ordered Sr0.5Ca0.5NiAl3 in Amm2, on the lattice of SrCaPt2Al6 by HSE06 -> density of states N(E) averaged over approximately EF ± 0.2 eV 0.394 states/eV per atom
Pt2Co3Si4 in P3m1 by HSE06 -> density of states N(E) averaged over approximately EF ± 0.2 eV 0.409 states/eV per atom
Al5Ag3PtIr in P4mm by WC -> density of states N(E) averaged over approximately EF ± 0.2 eV 0.302 states/eV per atom
Sn2V in P6222 by r2SCAN -> density of states N(E) averaged over approximately EF ± 0.2 eV 0.243 states/eV per atom, spin polarisation of the electronic states near the Fermi level -87.41 %, highest spin moment of any atom 1.192 μ_B, energy per atom referenced to the P6422 structure 0.00 meV atom⁻¹
AlCr4Mo in F-43m, +0.75% uniaxial strain along [110] by PBEsol -> density of states N(E) averaged over approximately EF ± 0.2 eV 0.626 states/eV per atom, E_strained − E_unstrained 0.631 meV atom⁻¹, stress along the uniaxial loading direction (positive for tension) 2.095 GPa
A15 niobium-tin in Pm-3n by PBEsol -> density of states N(E) averaged over approximately EF ± 0.2 eV 1.488 states/eV per atom
WRe4Ta2 in C2/m by vdW-DF2 -> density of states N(E) averaged over approximately EF ± 0.2 eV 0.757 states/eV per atom
PdPtLiZn in I4/mmm by r2SCAN (remark: doubtful: two programs disagree under PBEsol) -> density of states N(E) averaged over approximately EF ± 0.2 eV 0.182 states/eV per atom
Hf4Ir in Ibam by r2SCAN -> density of states N(E) averaged over approximately EF ± 0.2 eV 0.991 states/eV per atom
Cr3B4 in Immm, -0.8% uniaxial strain along [001] by v2-sregTM -> density of states N(E) averaged over approximately EF ± 0.2 eV 0.645 states/eV per atom
InB3P3As in Cm, at 4 GPa by PBEsol -> density of states N(E) averaged over approximately EF ± 0.2 eV 0.076 states/eV per atom
TiV5 in Cmmm by PBEsol -> density of states N(E) averaged over approximately EF ± 0.2 eV 1.719 states/eV per atom, G_Hill 33.58 GPa, VRH Young's modulus 94.74 GPa, VRH Poisson's ratio 0.410, speed of sound (longitudinal, polycrystalline) 5.973 km/s, transverse acoustic velocity vT in polycrystalline form 2.328 km/s